Compound  Space group  Case  Theory  Result  expt.
SnSe2  R-3m  -  r2SCAN+D3(BJ)  onset of the high-absorption region (α ≥ 10/μm) 2.464 eV; reflectance at 589 nm 30.55 %; index of refraction at 589 nm 3.452; index of refraction at 193 nm 1.807; imaginary refractive index (193 nm) 2.832  SnSe2 (P-3m1): refractive index = 3.26 (at 589 nm, middle principal value)
RbLiO (rubidium lithium oxide)  F$\bar{4}$3m  -  DD-PBE0  onset of the high-absorption region (α ≥ 10/μm) 4.800 eV; reflectance at 589 nm 7.197 %; index of refraction at 589 nm 1.733; imaginary refractive index (589 nm) 0.000; index of refraction at 193 nm 2.045; imaginary refractive index (193 nm) 0.912  -
SrMg2Sb2  I4/mmm  on the lattice of SrMg2Bi2  SCAN  onset of the high-absorption region (α ≥ 10/μm) 1.906 eV; reflectance at 589 nm 44.93 %; index of refraction at 589 nm 4.741; imaginary refractive index (589 nm) 1.216; index of refraction at 193 nm 0.721; imaginary refractive index (193 nm) 2.028  -
NaO (sodium oxide)  P4$_{2}$/mnm  -  DFT-r2SCAN  onset of the high-absorption region (α ≥ 10/μm) 6.343 eV; reflectance at 589 nm 4.659 %; index of refraction at 589 nm 1.550; imaginary refractive index (589 nm) 0.000; index of refraction at 193 nm 2.079; imaginary refractive index (193 nm) 0.230  -
NaCuAl2O4  R-3m  1 + 1 superlattice  DFT-HSE06  onset of the high-absorption region (α ≥ 10/μm) 4.948 eV; reflectance at 589 nm 7.935 %; index of refraction at 589 nm 1.784; imaginary refractive index (589 nm) 0.000; index of refraction at 193 nm 1.999; imaginary refractive index (193 nm) 0.352  -
K2Na2SSe  P4mm  -  B1WC  onset of the high-absorption region (α ≥ 10/μm) 4.199 eV; reflectance at 589 nm 10.48 %; index of refraction at 589 nm 1.957; imaginary refractive index (589 nm) 0.000; index of refraction at 193 nm 1.913; imaginary refractive index (193 nm) 1.234  -
KSrSb (potassium strontium antimonide)  P4/nmm  -  DFT-HSE06  onset of the high-absorption region (α ≥ 10/μm) 2.395 eV; reflectance at 589 nm 25.49 %; index of refraction at 589 nm 3.030; imaginary refractive index (589 nm) 0.158; index of refraction at 193 nm 0.742; imaginary refractive index (193 nm) 1.350  -
Ca$_{2}$HfS$_{4}$ (calcium hafnium sulfide)  I4/mmm  -  DFT-HSE06  onset of the high-absorption region (α ≥ 10/μm) 2.874 eV; reflectance at 589 nm 21.71 %; index of refraction at 589 nm 2.744; imaginary refractive index (589 nm) 0.015; index of refraction at 193 nm 2.080; imaginary refractive index (193 nm) 1.464  -
CaAg$_{2}$Se$_{2}$ (calcium silver selenide)  I4/mmm  -  MS0  onset of the high-absorption region (α ≥ 10/μm) 1.686 eV; reflectance at 589 nm 35.53 %; index of refraction at 589 nm 3.407; imaginary refractive index (589 nm) 1.310; index of refraction at 193 nm 2.056; imaginary refractive index (193 nm) 1.663  -
Li$_{2}$SrPbSb$_{2}$ (lithium strontium lead antimonide)  P$\bar{3}$m1  -  r2SCAN+D3(BJ)  onset of the high-absorption region (α ≥ 10/μm) 1.237 eV; reflectance at 589 nm 55.99 %; index of refraction at 589 nm 4.544; imaginary refractive index (589 nm) 3.250; index of refraction at 193 nm 0.984; imaginary refractive index (193 nm) 1.991  -
NaAgF$_{2}$ (sodium silver fluoride)  P6$_{3}$/mmc  -  DFT-HSE06  onset of the high-absorption region (α ≥ 10/μm) 6.071 eV; reflectance at 589 nm 4.846 %; index of refraction at 589 nm 1.565; imaginary refractive index (589 nm) 0.000; index of refraction at 193 nm 1.893; imaginary refractive index (193 nm) 0.290  -
Sr2MgSe3  Immm  on the lattice of Ca2MgSe3  DFT-HSE06  onset of the high-absorption region (α ≥ 10/μm) 3.837 eV; reflectance at 589 nm 17.07 %; index of refraction at 589 nm 2.408; imaginary refractive index (589 nm) 0.000; index of refraction at 193 nm 2.597; imaginary refractive index (193 nm) 1.205  -
NaInF2Cl2  P4/mmm  -  TM  onset of the high-absorption region (α ≥ 10/μm) 4.746 eV; reflectance at 589 nm 6.288 %; index of refraction at 589 nm 1.669; imaginary refractive index (589 nm) 0.000; index of refraction at 193 nm 1.758; imaginary refractive index (193 nm) 0.562  -